First-principles data

[an independent-particle absorption spectrum (r²SCAN, shifted to HSE06's gap)] Al4C2SSe [I-4, tetragonal]: calculated height of the onset of absorption above the band gap = 1.52 eV, birefringence at 589 nm = 0.079, refractive index at 589 nm = 2.59
[an independent-particle absorption spectrum (r²SCAN, shifted to HSE06's gap)] BaSeO4 [Pnma]: calculated height of the onset of absorption above the band gap = 0.58 eV, birefringence at 589 nm = 0.033, refractive index at 589 nm = 1.75
[an independent-particle absorption spectrum (r²SCAN, shifted to HSE06's gap)] strontium magnesium tungsten oxide (Sr2MgWO6) [I4/m, tetragonal], gap: HSE06, wavelength: 589, thickness: 500: calculated height of the onset of absorption above the band gap = 0.23 eV, refractive index at 589 nm = 2.10, birefringence at 589 nm = 0.007
[an independent-particle absorption spectrum (r²SCAN, shifted to HSE06's gap)] chalcopyrite GeP2Zn: calculated height of the onset of absorption above the band gap = 0.41 eV